| Compound | System | Functional | Remark | ⁷¹Ga NMR quadrupolar coupling parameter C_Q [MHz] |
|---|---|---|---|---|
| amorphous InGaZnO₄ | Ga atom (bonded to 5 O; 2.62 Å from the defect) at interstitial H (charge +1; as a hydroxyl; nearest metals Zn at 2.2 Å, In at 2.5 Å, In at 2.6 Å, Ga at 2.6 Å and In at 2.7 Å) | LAK on r2SCAN geometries | such values missed their lab check; a learned potential made the glass | 19.1 |